Simulation summary

Task: estimate the G0W0@ωB97X-D3(BJ)//ωB97X-D3(BJ) result for gaseous Co(acac)(CO) (name: (acetylacetonato)(carbonyl)cobalt) (remark: not checked against measurements).
Answer: vertical ionization energy from occupied level 13 (counted from the HOMO, degenerate levels as one) 11.0 eV, vertical ionization energy from occupied level 14 (counted from the HOMO, degenerate levels as one) 11.1 eV, vertical ionization energy from occupied level 15 (counted from the HOMO, degenerate levels as one) 12.3 eV, vertical ionization energy from occupied level 16 (counted from the HOMO, degenerate levels as one) 12.4 eV, vertical ionization energy from occupied level 17 (counted from the HOMO, degenerate levels as one) 13.0 eV and vertical ionization energy from occupied level 18 (counted from the HOMO, degenerate levels as one) 13.6 eV

Task: estimate the G0W0@ωB97X-D3(BJ)//ωB97X-D3(BJ) result for gaseous Hf(NH2)(NMe2) (name: amido(dimethylamido)hafnium) (remark: not checked against measurements).
Answer: vertical ionization energy from occupied level 13 (counted from the HOMO, degenerate levels as one) 27.3 eV

Q: What does G0W0@ωB97X-D3(BJ)//ωB97X-D3(BJ) give for gaseous Ru(CO)4(NMe3) (name: tetracarbonyl(trimethylamine)ruthenium) (remark: not checked against measurements)?
A: The vertical ionization energy from occupied level 13 (counted from the HOMO, degenerate levels as one) is 18.3 eV, the vertical ionization energy from occupied level 14 (counted from the HOMO, degenerate levels as one) is 18.7 eV, the vertical ionization energy from occupied level 15 (counted from the HOMO, degenerate levels as one) is 20.9 eV, the vertical ionization energy from occupied level 16 (counted from the HOMO, degenerate levels as one) is 23.8 eV, the vertical ionization energy from occupied level 17 (counted from the HOMO, degenerate levels as one) is 29.8 eV and the vertical ionization energy from occupied level 18 (counted from the HOMO, degenerate levels as one) is 34.1 eV.

Q: What does G0W0@ωB97X-D3(BJ)//ωB97X-D3(BJ) give for gaseous Ta(NMe2)4 (name: tetrakis(dimethylamido)tantalum) (remark: not checked against measurements)?
A: The vertical ionization energy from occupied level 13 (counted from the HOMO, degenerate levels as one) is 15.3 eV, the vertical ionization energy from occupied level 14 (counted from the HOMO, degenerate levels as one) is 15.9 eV, the vertical ionization energy from occupied level 15 (counted from the HOMO, degenerate levels as one) is 19.6 eV, the vertical ionization energy from occupied level 16 (counted from the HOMO, degenerate levels as one) is 22.5 eV and the vertical ionization energy from occupied level 17 (counted from the HOMO, degenerate levels as one) is 26.8 eV.

Q: What does G0W0@ωB97X-D3(BJ)//ωB97X-D3(BJ) give for gaseous Si(allyl)F3 (name: (allyl)trifluorosilane)?
A: The vertical ionization energy from occupied level 13 (counted from the HOMO, degenerate levels as one) is 19.4 eV and the vertical ionization energy from occupied level 14 (counted from the HOMO, degenerate levels as one) is 20.0 eV.

Q: What does G0W0@ωB97X-D3(BJ)//ωB97X-D3(BJ) give for gaseous CrOCl3 (name: trichlorooxochromium) (remark: not checked against measurements)?
A: The vertical ionization energy from occupied level 13 (counted from the HOMO, degenerate levels as one) is 15.5 eV, the vertical ionization energy from occupied level 14 (counted from the HOMO, degenerate levels as one) is 15.7 eV, the vertical ionization energy from occupied level 15 (counted from the HOMO, degenerate levels as one) is 25.3 eV, the vertical ionization energy from occupied level 16 (counted from the HOMO, degenerate levels as one) is 25.7 eV and the vertical ionization energy from occupied level 17 (counted from the HOMO, degenerate levels as one) is 30.3 eV.

Task: estimate the G0W0@ωB97X-D3(BJ)//ωB97X-D3(BJ) result for gaseous YH(NMe2)2 (name: bis(dimethylamido)hydridoyttrium) (remark: not checked against measurements).
Answer: vertical ionization energy from occupied level 13 (counted from the HOMO, degenerate levels as one) 31.7 eV

Q: What does G0W0@ωB97X-D3(BJ)//ωB97X-D3(BJ) give for gaseous Ru(MeCp)(dmpd) (name: (2,4-dimethylpentadienyl)(methylcyclopentadienyl)ruthenium) (remark: not checked against measurements)?
A: The vertical ionization energy from occupied level 13 (counted from the HOMO, degenerate levels as one) is 13.3 eV, the vertical ionization energy from occupied level 14 (counted from the HOMO, degenerate levels as one) is 13.4 eV, the vertical ionization energy from occupied level 15 (counted from the HOMO, degenerate levels as one) is 13.8 eV, the vertical ionization energy from occupied level 16 (counted from the HOMO, degenerate levels as one) is 14.4 eV, the vertical ionization energy from occupied level 17 (counted from the HOMO, degenerate levels as one) is 14.7 eV and the vertical ionization energy from occupied level 18 (counted from the HOMO, degenerate levels as one) is 15.0 eV.

Q: What does G0W0@ωB97X-D3(BJ)//ωB97X-D3(BJ) give for gaseous MnCp(CO)(NH3) (name: ammine(carbonyl)(cyclopentadienyl)manganese) (remark: not checked against measurements; a ground state's spin is unsure)?
A: The vertical ionization energy from occupied level 13 (counted from the HOMO, degenerate levels as one) is 13.5 eV, the vertical ionization energy from occupied level 14 (counted from the HOMO, degenerate levels as one) is 13.7 eV, the vertical ionization energy from occupied level 15 (counted from the HOMO, degenerate levels as one) is 14.0 eV, the vertical ionization energy from occupied level 16 (counted from the HOMO, degenerate levels as one) is 16.9 eV, the vertical ionization energy from occupied level 17 (counted from the HOMO, degenerate levels as one) is 17.1 eV and the vertical ionization energy from occupied level 18 (counted from the HOMO, degenerate levels as one) is 17.2 eV.

Q: What does G0W0@ωB97X-D3(BJ)//ωB97X-D3(BJ) give for gaseous RuCp(SiH3)(CO) (name: carbonyl(cyclopentadienyl)(silyl)ruthenium) (remark: not checked against measurements)?
A: The vertical ionization energy from occupied level 13 (counted from the HOMO, degenerate levels as one) is 17.3 eV, the vertical ionization energy from occupied level 14 (counted from the HOMO, degenerate levels as one) is 17.9 eV, the vertical ionization energy from occupied level 15 (counted from the HOMO, degenerate levels as one) is 18.1 eV, the vertical ionization energy from occupied level 16 (counted from the HOMO, degenerate levels as one) is 18.4 eV, the vertical ionization energy from occupied level 17 (counted from the HOMO, degenerate levels as one) is 18.4 eV and the vertical ionization energy from occupied level 18 (counted from the HOMO, degenerate levels as one) is 22.9 eV.

Q: What does G0W0@ωB97X-D3(BJ)//ωB97X-D3(BJ) give for gaseous GeCl3(StBu) (name: (tert-butanethiolato)trichlorogermane) (remark: not checked against measurements)?
A: The vertical ionization energy from occupied level 13 (counted from the HOMO, degenerate levels as one) is 22.4 eV, the vertical ionization energy from occupied level 14 (counted from the HOMO, degenerate levels as one) is 22.9 eV, the vertical ionization energy from occupied level 15 (counted from the HOMO, degenerate levels as one) is 25.0 eV, the vertical ionization energy from occupied level 16 (counted from the HOMO, degenerate levels as one) is 26.2 eV and the vertical ionization energy from occupied level 17 (counted from the HOMO, degenerate levels as one) is 26.4 eV.

Q: What does G0W0@ωB97X-D3(BJ)//ωB97X-D3(BJ) give for gaseous RuF4 (name: ruthenium tetrafluoride) (remark: not checked against measurements)?
A: The vertical ionization energy from occupied level 13 (counted from the HOMO, degenerate levels as one) is 18.0 eV, the vertical ionization energy from occupied level 14 (counted from the HOMO, degenerate levels as one) is 18.3 eV, the vertical ionization energy from occupied level 15 (counted from the HOMO, degenerate levels as one) is 18.8 eV, the vertical ionization energy from occupied level 16 (counted from the HOMO, degenerate levels as one) is 19.0 eV, the vertical ionization energy from occupied level 17 (counted from the HOMO, degenerate levels as one) is 36.3 eV and the vertical ionization energy from occupied level 18 (counted from the HOMO, degenerate levels as one) is 37.0 eV.

Q: What does G0W0@ωB97X-D3(BJ)//ωB97X-D3(BJ) give for gaseous Ni(CO)2(thf) (name: dicarbonyl(tetrahydrofuran)nickel) (remark: not checked against measurements)?
A: The vertical ionization energy from occupied level 13 (counted from the HOMO, degenerate levels as one) is 15.7 eV, the vertical ionization energy from occupied level 14 (counted from the HOMO, degenerate levels as one) is 15.8 eV, the vertical ionization energy from occupied level 15 (counted from the HOMO, degenerate levels as one) is 17.7 eV, the vertical ionization energy from occupied level 16 (counted from the HOMO, degenerate levels as one) is 17.9 eV, the vertical ionization energy from occupied level 17 (counted from the HOMO, degenerate levels as one) is 18.0 eV and the vertical ionization energy from occupied level 18 (counted from the HOMO, degenerate levels as one) is 18.2 eV.

Q: What does G0W0@ωB97X-D3(BJ)//ωB97X-D3(BJ) give for gaseous CoCl2(tmeda) (name: dichloro(tetramethylethylenediamine)cobalt) (remark: not checked against measurements)?
A: The vertical ionization energy from occupied level 13 (counted from the HOMO, degenerate levels as one) is 10.8 eV, the vertical ionization energy from occupied level 14 (counted from the HOMO, degenerate levels as one) is 10.8 eV, the vertical ionization energy from occupied level 15 (counted from the HOMO, degenerate levels as one) is 11.6 eV, the vertical ionization energy from occupied level 16 (counted from the HOMO, degenerate levels as one) is 11.8 eV, the vertical ionization energy from occupied level 17 (counted from the HOMO, degenerate levels as one) is 11.9 eV and the vertical ionization energy from occupied level 18 (counted from the HOMO, degenerate levels as one) is 11.9 eV.

Q: What does G0W0@ωB97X-D3(BJ)//ωB97X-D3(BJ) give for gaseous NiCl2(OMe2) (name: dichloro(dimethyl ether)nickel) (remark: not checked against measurements)?
A: The vertical ionization energy from occupied level 13 (counted from the HOMO, degenerate levels as one) is 12.2 eV, the vertical ionization energy from occupied level 14 (counted from the HOMO, degenerate levels as one) is 12.5 eV, the vertical ionization energy from occupied level 15 (counted from the HOMO, degenerate levels as one) is 13.3 eV, the vertical ionization energy from occupied level 16 (counted from the HOMO, degenerate levels as one) is 13.5 eV, the vertical ionization energy from occupied level 17 (counted from the HOMO, degenerate levels as one) is 13.9 eV and the vertical ionization energy from occupied level 18 (counted from the HOMO, degenerate levels as one) is 13.9 eV.

Task: estimate the G0W0@ωB97X-D3(BJ)//ωB97X-D3(BJ) result for gaseous VCl3(NMe2) (name: trichloro(dimethylamido)vanadium) (remark: not checked against measurements).
Answer: vertical ionization energy from occupied level 13 (counted from the HOMO, degenerate levels as one) 13.2 eV, vertical ionization energy from occupied level 14 (counted from the HOMO, degenerate levels as one) 14.3 eV, vertical ionization energy from occupied level 15 (counted from the HOMO, degenerate levels as one) 14.9 eV, vertical ionization energy from occupied level 16 (counted from the HOMO, degenerate levels as one) 16.3 eV, vertical ionization energy from occupied level 17 (counted from the HOMO, degenerate levels as one) 16.6 eV and vertical ionization energy from occupied level 18 (counted from the HOMO, degenerate levels as one) 16.9 eV